rev-vdW-DF2 gives Mn₄BrClI₁₀ (space group Imm2, #44) (remark: doubtful: the cell and its end members may not have kept one structure) a formation energy referenced to the Amm2 phases of Mn₂ClI₅ and Mn₂BrI₅ of -0.047 meV per atom.